According to HISS, Mg substituting for Zr (Mg_Zr) in monoclinic zirconium oxide (total spin moment of 2 μB in the +2 charge state and 1 μB in the +1 charge state) (remark: the same atoms are lower as another defect) has a mass-weighted displacement ΔQ between charge states +2 and +1 of 2.79 amu^½ Å and a largest single-atom relaxation between charge states +2 and +1 of 0.17 angstrom.
According to PBEsol + spin-orbit coupling + Landauer transport, B at the Σ9 (114)[1-10] symmetric tilt boundary in face-centred cubic Ir (at interstitial sites, 3.19 atoms nm⁻² of solute) (remark: the same calculation in r2SCAN missed its lab check on pure metals' clean boundaries; a lower structure may exist; may not be converged) has a segregation-induced change in GB specific resistance of -0.030 fΩ m², a RA product of 0.554 fΩ m², a ⟨R⟩, average electron reflection probability of 51.9 % and a specific Landauer conductance (per unit area) of 0.9368 ×10¹⁵ S/m².
At the r2SCAN ΔSCF on r2SCAN+rVV10 geometries level, a C atom (in C5H5Co; bonded to H, 2 C and Co; one of 5 alike) of the adsorbed product of the step Co(C5H5)(CO)* → Co(C5H5)* + CO* (earlier: CoCp(CO)2 dissociates at its bond to CO) on clean Al(111) surface (adsorption density 0.91 nm⁻²) (remark: its lab check passed, but had no case like this; the product may have lower forms) shows a binding energy of the C 1s photoemission line (zero at the Fermi level, calibrated using one measured line) of 284.53 eV.
According to rev-vdW-DF2//r2SCAN+rVV10, the reaction Ba(Me2amd)* + F* → Ba vacancy + BaF(Me2amd)(g) (Me2amd = N,N'-dimethylacetamidinate) at a top Ba atom (originally bonded to 7 F) on BaF2(111) (1.48 nm² cell) (remark: not checked against measurements) has an E_des of the etch product of 4.78 eV.
At the binary-encounter-Bethe (BEB) theory on G0W0 levels//ωB97X-D3(BJ) level, gaseous Fe(C4H6) (name: (butadiene)iron) (remark: not checked against measurements) shows a total cross section for ionization by electron impact at 8 eV of 0.232 Å², a total cross section for ionization by electron impact at 10 eV of 0.933 Å², a total cross section for ionization by electron impact at 12 eV of 1.76 Å², a total cross section for ionization by electron impact at 15 eV of 3.48 Å², a total cross section for ionization by electron impact at 20 eV of 6.46 Å² and a total cross section for ionization by electron impact at 30 eV of 10.7 Å².
According to B3LYP-D4/C-PCM, intermediate 2 for H3PO4-aided hydrolysis of the Si–N bond of SiF3–NHCH3, a cluster model of SiCN, in water (3 further explicit waters, etchant at 1 mol/L, associative path; at this point: adduct) has a distance between the central Si and the leaving N of 1.929 angstrom, an interatomic distance between Si and O in the new bond of 1.663 angstrom and a new bond–leaving group bond angle of 89 degrees.
According to r²SCAN, an O atom (bonded to 1 In and 3 Ga; 2.81 Å from the defect) at an O vacancy holding one H (charge -1; as H on metal; the missing O was bonded to 2 In and 2 Ga; nearest metals Ga at 1.6 Å, Ga at 1.7 Å, In at 2.5 Å, In at 2.9 Å and In at 3.5 Å) in a-InGaZnO (In:Ga:Zn = 3:2:1) (remark: not checked against measurements; a learned potential made the glass; metals trap two of the electrons, and in HSE06 such forms are almost never as stable as charge +1; includes a lasting rearrangement of the glass; without the cell's charged background, about 0.2 eV higher per unit of positive charge; with the core hole its sign may differ) has an initial-state contribution to the O 1s binding energy shift from the average over O atoms in the defect-free film of 0.53 eV and an initial-state oxygen 1s core-electron binding energy minus that of the same atom without the defect of 0.00 eV.
At the PBEsol ΔSCF on r2SCAN+rVV10 geometries level, a C atom (in C6H18HfN3; bonded to 3 H and N; C-N 1.46 Å) of the adsorbed product of the step Hf(NMe2)4 → Hf(NMe2)3* + NMe2* on bare AlN(10-10) (coverage 1.08 per nm²) (remark: not checked against measurements; the product may have lower forms) shows a C 1s binding-energy shift relative to gas-phase Hf(NMe2)4 (C bonded to 3 H and N), averaged over 8 atoms of this kind of -0.60 eV.
At the BEEF-vdW on rescaled rev-vdW-DF2 geometries level, H diffusion into the Mo(110) surface (θ_H = 10.7 nm⁻² (6 atoms/cell), least-bound adatom, IS: lowest on-surface minimum, FS: lowest subsurface minimum at depth ≤ 2.15 Å, rest of the adlayer still adsorbed) (remark: not checked against measurements; the saddle leads to a state with another adatom moved) shows an overall ΔE‡ (no ZPE correction) of 1.08 eV.
According to binary-encounter-Bethe (BEB) theory on G0W0 levels//ωB97X-D3(BJ), gaseous TiCl2(NH2) (name: amidodichlorotitanium) (remark: not checked against measurements) has a maximum total EI cross section of 13.3 Å² and an electron ionization (EI) cross-section peak energy of 72 eV.
At the LAK on r2SCAN geometries level, an O atom (bonded to 2 In, 1 Ga and 1 Zn; to 1 In, 1 Ga and 1 Zn without the defect; 3.53 Å from the defect) at interstitial H (charge -1; as a hydroxyl; nearest metals Zn at 2.4 Å, Ga at 2.6 Å, In at 2.7 Å, In at 2.8 Å and Ga at 3.0 Å) in a-InGaZnO (In:Ga:Zn = 2:3:1) (remark: such values missed their lab check; a learned potential made the glass; it may ionize in a larger cell; metals trap two of the electrons, and in HSE06 such forms are almost never as stable as charge +1; the sign means little, as η is near 1) shows a C_Q(¹⁷O) of 1.81 MHz.
At the rev-vdW-DF2 level, an ordered monolayer of the phosphonic acid C4H11O3P (R-PO(OH)2 → RPO3H* + H*, R = butyl, H* on a surface anion) on pristine GaN(10-10) (3.04 molecules/nm², 1 per cell) (remark: protons moved, so the layer isn't quite the equation's product) shows a number of gauche defects in the chains of 0 per cell, a mean number of adsorbate–substrate bonds of 2 per molecule and a mean bonding distance between oxygen in the molecule and gallium in the surface of 1.85 angstrom.
According to r2SCAN ΔSCF, an O atom (bonded to 1 Mg at 2.05 Å and 3 Hf at 2.11 to 2.19 Å; bonded to the added Mg; 4.3 Å into the monoclinic HfO2(010) from the electrode's outer plane) at Mg on Hf's site (3.2 Å into the monoclinic HfO2(010) from the electrode's outer plane) in a stack of TiN(001)/monoclinic HfO2(010)/TiN(001) capacitor (remark: atoms' shifts narrowly missed their lab check; one small model of the interface; the stack has a lower, rebuilt form; the oxide's binding energies are probably too high) has an O 1s CEBE (zero at EF, scale calibrated to one measured line) of 531.34 eV.
According to ωB97M-V//ωB97X-D3(BJ), the gas-phase dissociation La(NH2)(OiPr)2⁻ → La(OiPr)2⁻ + NH2 (remark: not checked against measurements) has an E_diss at 0 K of 3.57 eV.
According to r2SCAN ΔSCF, Al on a lattice site paired with Mg on a lattice site (Al_C–Mg_C) in cubic diamond (carbon) (charge -1, atom: Al with 6 C at 1.87 to 2.27 Å and 1 Mg at 2.19 Å, part of the defect) (remark: such values missed their lab check, which had only other elements; one k-point can split like atoms by about 0.3 eV) has an Al 2p XPS chemical shift vs. Al on the C site (q = -1) of 0.99 eV, an initial-state term of ΔEB(Al 2p) (reference: Al on the C site, defect charge -1) of 1.11 eV and a core-hole screening contribution to the Al 2p binding-energy shift with respect to substitutional Al_C with charge -1 of -0.12 eV.
According to RPBE//r2SCAN+rVV10, the reaction GaBr* + 2 F* → GaF2Br(g) at the added Ga atom (originally bonded to 6 F) on GaF3(01-12) with one added GaF3 unit (2.01 nm² cell) (remark: not checked against measurements) has an E_des of the etch product of 0.86 eV.
According to HSE06, Sr substituting for Hf paired with Y substituting for Hf (Sr_Hf–Y_Hf) in hafnium zirconate (Pc, no. 7) (polar orthorhombic phase, Hf and Zr in alternate (001) planes, charge 0, spin 1/2, about C1 symmetry, nucleus: Y with 8 O at 2.11 to 2.53 Å, part of the defect, 4.35 Å from the atom with the most spin) (remark: a lower, rearranged state exists; the isotropic part lacks core polarization) has an isotropic hyperfine constant a of yttrium-89 of -0.43 MHz and an axial component b of the ⁸⁹Y hyperfine tensor (where A∥ = a + 2b) of -0.30 MHz.
According to PBEsol on HSE06 geometries, interstitial H (charge -1; 1.4 Å into the amorphous SiO2 from the interface; nearest its centre are H at 0.0 Å, Al at 1.6 Å and O at 2.3 Å) in a stack of amorphous Al2O3 on amorphous SiO2 (remark: atoms' shifts narrowly missed their lab check; one small model of the interface) has an initial-state O 1s XPS shift produced by the defect at a single atomic site 3.4 Å from its center of -0.35 eV, an initial-state O 1s XPS shift produced by the defect at a single atomic site 3.6 Å from its center of -0.39 eV, an initial-state Si 2p XPS shift produced by the defect at a single atomic site 3.8 Å from its center of -0.40 eV and an initial-state Al 2p XPS shift produced by the defect at a single atomic site 3.9 Å from its center of -0.47 eV.
At the ωB97M-V/SMD//B3LYP-D4 level, the aqueous cleavage of the Si-O bond of SiH(CH3)2-OSiH3 (a cluster model of a silylated oxide or low-k film) by H3PO4 (3 further explicit waters, etchant at 1 mol/L, direct path with no adduct) (remark: this method missed its lab check; the change with temperature is unreliable) shows a largest free energy barrier at 80 °C measured from the reactants or any preceding minimum of 98.9 kJ mol⁻¹, a per-bond log10 TST rate (rate in s⁻¹) for 1 M etchant at T = 80 °C of -1.8, a largest free energy barrier at 160 °C measured from the reactants or any preceding minimum of 113.7 kJ mol⁻¹ and a per-bond log10 TST rate (rate in s⁻¹) for 1 M etchant at T = 160 °C of -0.8.
At the r²SCAN level, Ar solute atom at a CSL interface of Cu(111) and Ru(0001) (area per solute 0.72 nm², surface cell ratio 13:12, relative rotation 16.1°, residual Ru strain -2.7% / -2.7%) (remark: not checked against measurements; an idealized interface, with no sites tried inside the Ru) shows a min E_seg vs. substitutional solute in bulk Cu (E_seg < 0: segregation favored) of -0.54 eV.
According to GGA-PBEsol, the band of the rock of CH2 bonded to two C (mixed with the rock of CH3 bonded to C; one mode per cell) at the reacting site before the step O-H* + O-Ru(EtCp)* → (O)2Ru* + EtCpH (earlier: Ru(EtCp)(dmpd) binds at O-H and loses dmpd as Hdmpd; dmpd = 2,4-dimethylpentadienyl) on amorphous SiO2 slab bearing 4.1 OH per square nanometer of surface (computational cell 1.5 nm² in area) (remark: not checked against measurements; one small patch, and a learned potential made the glass) has an IR intensity per cell from the dynamic dipole normal to the surface of 0.5 km/mol.
According to ωB97M-V/SMD//B3LYP-D4, the second intermediate in the aqueous cleavage of the Si-Sb bond of Si(OH)3-SbH2 (a cluster model of antimony-doped silicon) by HF2⁻ (3 further explicit waters, etchant at 1 mol/L, associative path; at this point: with the bond broken and a new group on the center) has an IAO partial charge of the central Si of 2.00 e, an IAO charge on the leaving Sb of -0.55 e and a Wiberg bond order of the new Si–F bond of 0.62.
According to optB86b-vdW, a bilayer of GaSe-type GaInS2 (S-Ga-In-S from the bottom) on PtSe2 in AbC BaaB stacking (stacking order: bottom → top, anions: uppercase, in-plane lattices: strained to match) (remark: not checked against measurements) has an electrostatic potential difference (vacuum above minus vacuum below) of -322.0 mV, an interlayer shear frequency ωS in the rigid-layer model of 15.9 cm^-1 and an interlayer breathing mode frequency in the rigid-layer approximation of 26.6 cm^-1.
According to r²SCAN, an O atom (bonded to 1 Ga and 2 Zn; 3.45 Å from the defect) at an O vacancy with one H 3.5 Å away (charge -1; as H on metal; the missing O was bonded to 2 Ga and 1 Zn; the metals nearest to the vacant site are Ga at 1.3 Å, Ga at 1.8 Å, Zn at 2.1 Å, Ga at 3.2 Å and Ga at 3.5 Å) in amorphous Ga-Zn oxide (Ga:Zn = 2:1) (remark: such values missed their lab check; a learned potential made the glass; metals trap two of the electrons; the sign means little, as η is near 1) has a C_Q(¹⁷O) of 3.90 MHz and an EFG asymmetry parameter η of 1.